First-principles data

According to MACE-MPA-0 (machine-learned potential), ordered ScP$_{0.5}$Sb$_{0.5}$ [#123] has an atomic volume of 22 A^3/atom.
At the r2SCAN level, PbSi$_4$C$_5$ [#156] shows a mass per unit volume of 5.367 g/cc, a mean nearest-neighbour (NN) spacing of 1.904 angstrom, a unit cell dimension a of 3.196 angstrom, a c of 13.27 angstrom and a mean Pb-site bond distance (CN = 4) of 2.173 angstrom.
According to LAK, YCuOTe [#129] (on the lattice of LaCuOTe) has a computed VBM–CBM gap of 1.5 eV.
According to PBEsol, ordered In$_{0.5}$Ga$_{0.5}$S [#140] has a B$_0$ of 39 GPa.
At the HSE06 level, Cs2Ge2BrCl5 [Cm] shows a computed direct gap E$_g$,dir of 3.777 eV.
According to PBEsol, LuInNb$_2$O$_8$ [#8] has a low-frequency dielectric constant of 25.
At the rVV10 level, Sn$_2$Sb$_2$Te$_5$ [#164] shows an enthalpy of formation of -0.2 eV/atom.
At the SevenNet-0 (machine-learned potential) level, LaSc$_2$AlN$_4$ [#47] (on the lattice of YSc2AlN4) shows a lowest zone-center optical phonon frequency (negative if imaginary) of -235.7 cm-1.
According to PBEsol, KScS$_2$ [#164] has a direction-averaged hole mass m$_h$ (harmonic mean) of 0.468 m_e, an isotropic shear modulus μ (Hill approximation) of 31.08 GPa, a VRH Young's modulus of 77.80 GPa, a C$_{11}$ of 99.79 GPa and a C$_{12}$ of 32.73 GPa.
At the PET-MAD-S 1.6 (machine-learned potential) level, InGaB$_2$Sb$_4$ [#38] shows a Debye temperature from elastic constants of 286.9 K.
According to PET-OMat-S (machine-learned potential), Heusler TiRu$_2$Al [#225] has an enthalpy of formation of -0.7 eV/atom.
According to MS2, TiNbGe [#139] has an enthalpy of formation of -0.6 eV/atom.